First-principles data

Al3 As5 Ga3 Sb1 [P3m1, no. 156], +2% biaxial strain in the (0001) plane; PBEsol; strain energy: 8.497 meV/atom; direction-averaged in-plane stress σ_ip (positive for tension): 2.781 GPa
Al1 As1 Ga1 Sb1 [P3m1, no. 156], +1% uniaxial strain along [1-100], other dimensions held; r2SCAN; strain energy: 0.965 meV/atom; uniaxial stress σ (positive in tension): 1.157 GPa